Task: estimate the DFT (PBE) result for Pb2F2ClBr (P4mm).
Answer: lattice constant a 4.158 Å and lattice constant c 7.789 Å

Q: What does DFT (PBEsol) give for Ga2AlPAs2 (I-4m2)?
A: The lattice constant a is 3.956 Å, the lattice constant c is 16.77 Å, the density is 4.395 g/cm³, the mean distance to the nearest neighbour is 2.412 Å and the shortest distance between two atoms is 2.381 Å.

Q: What does DFT (PBEsol) give for Li2TiO3 (C2/c)?
A: The lattice constant a is 5.136 Å, the lattice constant b is 8.558 Å, the lattice constant c is 5.020 Å, the density is 3.560 g/cm³, the mean distance to the nearest neighbour is 1.981 Å and the β of the conventional cell is 111.9 °.
Experiment gives Li2TiO3 (β, C2/c) a density of 3.413 g/cm³ (ceramic, biphasic sample, nominal 20 mol% Li2TiO3 in Li4SiO4, XRD Rietveld refinement).

Q: What does PBE+D3(BJ) give for As substituting for S (next to 1 Sn and 2 Zr) in ZrSnS4 (P2/m) (1 in 16)?
A: The lattice constant a is 5.637 Å, the lattice constant b is 3.646 Å, the lattice constant c is 6.475 Å, the mean distance from the doped site to its 3 nearest neighbours is 2.843 Å and the change in volume per atom is -0.544 %.

Task: estimate the PBE+D3(BJ) result for Pb_In in InGa3TeSe3 (P3m1) (1/4 substitution).
Answer: lattice constant a 3.921 Å, lattice constant c 16.35 Å, mean distance from the doped site to its 4 nearest neighbours 2.879 Å and change in volume per atom 1.034 %

Task: estimate the DFT (r2SCAN) result for Al_Zn (site 1 of 2) in zinc cadmium selenide (ZnCdSe2) (P3m1) (1/8 substitution).
Answer: lattice constant a 4.179 Å, lattice constant c 13.83 Å, mean distance from the doped site to its 4 nearest neighbours 2.469 Å and change in volume per atom 1.457 %

Task: estimate the DFT (PBEsol) result for tantalum titanium silicide (TaTi3Si4) (Pmmm).
Answer: lattice constant a 3.552 Å, lattice constant b 4.332 Å and lattice constant c 7.541 Å

Task: estimate the PBE+D3(BJ) result for hafnium platinum selenide (HfPt3Se8) (P2/m).
Answer: lattice constant a 8.123 Å, lattice constant b 3.747 Å, lattice constant c 8.544 Å, density 8.988 g/cm³, mean distance to the nearest neighbour 2.544 Å and β of the conventional cell 97.52 °

Task: estimate the DFT (r2SCAN) result for K6Si2O7 (P21/c).
Answer: lattice constant a 6.436 Å, lattice constant b 8.871 Å and lattice constant c 10.85 Å

Q: What does DFT (PBEsol) give for PtIn2Zn (P4/mmm)?
A: The lattice constant a is 3.618 Å, the lattice constant c is 5.572 Å, the density is 11.15 g/cm³, the mean distance to the nearest neighbour is 2.766 Å and the mean distance from In to its 10 nearest neighbours is 2.888 Å.

Q: What does DFT (PBEsol) give for wurtzite MgS?
A: The lattice constant a is 4.026 Å, the lattice constant c is 6.418 Å, the density is 2.078 g/cm³, the mean distance to the nearest neighbour is 2.444 Å and the mean distance from S to its 4 nearest neighbours is 2.446 Å.
In experiments on MgS (cubic, Fm-3m), the density is 2.68 g/cm³ (theoretical density).

Task: estimate the r2SCAN+D3(BJ) result for Cl_S (next to 3 Zr) in ZrPtS2Se2 (P3m1) (1/8 substitution).
Answer: lattice constant a 3.656 Å, lattice constant c 11.40 Å, mean distance from the doped site to its 3 nearest neighbours 2.675 Å and change in volume per atom 0.180 %

Task: estimate the PBE+D3(BJ) result for WMo3Se6Te2 (Pm).
Answer: lattice constant a 5.759 Å, lattice constant b 3.332 Å, lattice constant c 13.09 Å, density 7.934 g/cm³, mean distance to the nearest neighbour 2.562 Å and β of the conventional cell 90.03 °

Task: estimate the DFT (PBEsol) result for zinc tin oxide (ZnSnO3) (C2/m).
Answer: lattice constant a 12.87 Å, lattice constant b 3.240 Å, lattice constant c 6.065 Å and β of the conventional cell 104.0 °

Task: estimate the DFT (PBE) result for As substituting for Se in Cd2SSe (R-3m) (1 in 7).
Answer: lattice constant a 3.960 Å, lattice constant c 19.64 Å, mean distance from the doped site to its 6 nearest neighbours 2.819 Å and change in volume per atom -0.051 %

Task: estimate the DFT (r2SCAN) result for S_Se in chalcopyrite AgGaSe2 (1/20 substitution).
Answer: lattice constant a 6.002 Å, lattice constant c 10.96 Å, mean distance from the doped site to its 4 nearest neighbours 2.425 Å and change in volume per atom -0.761 %

Q: What does DFT (PBEsol) give for Mg2ZnO3 (P-3m1)?
A: The lattice constant a is 2.999 Å, the lattice constant c is 7.310 Å, the density is 4.725 g/cm³, the mean distance to the nearest neighbour is 2.109 Å and the shortest distance between two atoms is 2.100 Å.

Q: What does DFT (PBEsol) give for tetragonal CrB (I41/amd)?
A: The lattice constant a is 2.893 Å, the lattice constant c is 15.54 Å, the density is 6.417 g/cm³, the mean distance to the nearest neighbour is 1.953 Å and the shortest distance between two atoms is 1.769 Å.
As measured, it has a = 2.94, c = 15.72 Å (MoB type (low-temperature modification)) and a density of 6.14 g/cm³ (tetragonal).

Q: What does DFT (PBE) give for Ru_Nb in potassium tantalum niobium oxide (K2TaNbO6) (P4/mmm) (1/4 substitution)?
A: The lattice constant a is 4.013 Å, the lattice constant c is 8.026 Å, the mean distance from the doped site to its 6 nearest neighbours is 1.987 Å and the change in volume per atom is -0.919 %.

Task: estimate the DFT (r2SCAN) result for In4PAs2Sb (P3m1).
Answer: lattice constant a 4.352 Å and lattice constant c 14.35 Å

Q: What does DFT (PBE) give for GeSi3O8 (Cmmm)?
A: The lattice constant a is 6.069 Å, the lattice constant b is 6.115 Å and the lattice constant c is 5.519 Å.

Q: What does DFT (PBE) give for Li4CuCoO4 (P2/m)?
A: The lattice constant a is 5.285 Å, the lattice constant b is 2.812 Å and the lattice constant c is 6.676 Å.

Q: What does DFT (PBE) give for hafnium niobium titanium carbide (Hf2NbTi3C6) (C2/m)?
A: The lattice constant a is 16.44 Å, the lattice constant b is 3.169 Å and the lattice constant c is 5.461 Å.

Q: What does DFT (PBE) give for tantalum carbide (Ta4C5) (I4/m)?
A: The lattice constant a is 7.048 Å, the lattice constant c is 4.395 Å, the density is 11.93 g/cm³, the mean distance to the nearest neighbour is 2.166 Å and the shortest distance between two atoms is 2.162 Å.

Q: What does DFT (PBE) give for Ge substituting for Al (site 2 of 3) in InGa2Al3N6 (P3m1) (1 in 9)?
A: The lattice constant a is 3.225 Å, the lattice constant c is 16.01 Å, the mean distance from the doped site to its 4 nearest neighbours is 1.934 Å and the change in volume per atom is 1.290 %.

Q: What does DFT (r2SCAN) give for the Pt-Cu-Al compound PtCu3Al6 (P3m1)?
A: The lattice constant a is 4.157 Å and the lattice constant c is 10.01 Å.

Task: estimate the DFT (PBE) result for S_N (3-fold site) in aluminum indium nitride (Al2InN3) (Cmc21) (1/18 substitution).
Answer: lattice constant a 9.935 Å, lattice constant b 5.735 Å, lattice constant c 5.340 Å, mean distance from the doped site to its 3 nearest neighbours 2.274 Å and change in volume per atom 4.216 %

Task: estimate the DFT (PBEsol) result for the Fe-Co-Pt-Ni compound Fe4CoPtNi2 (P4/mmm).
Answer: lattice constant a 3.597 Å and lattice constant c 7.078 Å

Task: estimate the DFT (PBEsol) result for chromium titanium nitride (CrTiN2) (P4/mmm).
Answer: lattice constant a 2.940 Å and lattice constant c 4.134 Å

Q: What does DFT (r2SCAN) give for B_C in potassium platinum carbide (K2PtC2) (P-3m1) (8.33% B-doped)?
A: The lattice constant a is 5.155 Å, the lattice constant c is 5.236 Å, the mean distance from the doped site to its nearest neighbour is 1.402 Å and the change in volume per atom is 1.445 %.

Task: estimate the DFT (PBE) result for LaAlO3 (I4/mcm).
Answer: lattice constant a 5.387 Å, lattice constant c 7.672 Å, density 6.381 g/cm³, mean distance to the nearest neighbour 2.042 Å and mean distance from Al to its 6 nearest neighbours 1.920 Å
As measured, LaAlO3 (rhombohedral perovskite, R-3c) has a density of 6.51 g/cm³.

Q: What does DFT (PBEsol) give for copper indium aluminum oxide (Cu2InAlO4) (C2/m)?
A: The lattice constant a is 11.50 Å, the lattice constant b is 3.048 Å, the lattice constant c is 5.410 Å, the density is 5.889 g/cm³, the mean distance to the nearest neighbour is 1.884 Å and the β of the conventional cell is 98.26 °.